intermetallic K2Hg7 in No. 164; r²SCAN; net magnetization 0.00 μB per atom
CrVO3(PO4) in No. 1; r2SCAN+U; net magnetization 0.20 μB per atom
ErPt2 in Fd-3m; GGA-PBE (remark: 4f moments left out); net magnetization 0.00 μB per atom; vs experiment: saturation moment per atom = 2.49 μB
chromic sulfide in No. 182; r²SCAN; net magnetization 0.00 μB per atom
zinc blende beryllium selenide in No. 216; r²SCAN; net magnetization 0.00 μB per atom
Zn4Te3S in Pmn21; r2SCAN+rVV10; net magnetization 0.00 μB per atom
potassium scandium double molybdate in No. 164; r²SCAN; net magnetization 0.00 μB per atom
Mn7O4F6 in No. 119; r2SCAN+U (remark: the magnetic order is undecided); net magnetization 0.00 μB per atom
intermetallic Hf2Re3Pt in No. 194; r²SCAN; net magnetization 0.00 μB per atom
BaCdS2 in I-42d; HSEsol; net magnetization 0.00 μB per atom
rock salt silver monochloride; GGA-PBE; net magnetization 0.00 μB per atom
CuBS2 in No. 26; r²SCAN; net magnetization 0.00 μB per atom
PdSc2O2S2 in No. 12; r²SCAN; net magnetization 0.00 μB per atom
Li6Ni5O5F6 in No. 139; r2SCAN+U; net magnetization 0.00 μB per atom
silver zinc fluoride AgZnF5 in No. 2; r²SCAN; net magnetization 0.00 μB per atom
Na3Ag(PO4)2 in C2/m; r²SCAN; net magnetization 0.00 μB per atom